Calculated properties

Q: What does DFT-PBEsol give for L12 TiPd3 (+1.6% axial strain in the [001] direction)?
A: The c-axis resistivity–mean free path product is 31.73 10⁻¹⁶ Ω m², the energy difference ΔE with respect to the unstrained lattice is 2.164 meV atom⁻¹ and the applied uniaxial stress (σ > 0 for tension) is 3.104 GPa.